Simulation summary

| formula | space group | functional | volume [Å³ per atom] |
|---|---|---|---|
| Zr5Cs4O12 | P-3m1, no. 164 | r2SCAN+rVV10 | 17.0 |
| HgMgSi2N4 | I-4, no. 82 | r2SCAN meta-GGA | 11.4 |
| GdCa7F16 | P-6m2, no. 187 | r2SCAN meta-GGA | 12.6 |
| LuScP2 | P4/mmm | r2SCAN meta-GGA | 19.9 |
| In5Zn7N8 | P3m1, no. 156 | r2SCANh | 15.6 |
| PdCsSe | P21/c, no. 14 | r2SCAN meta-GGA | 31.5 |
| Sc18CsAs12Te9 | P-62m, no. 189 | r2SCAN meta-GGA | 26.3 |
| AlGeTe | R-3m | r2SCAN+D4 | 28.3 |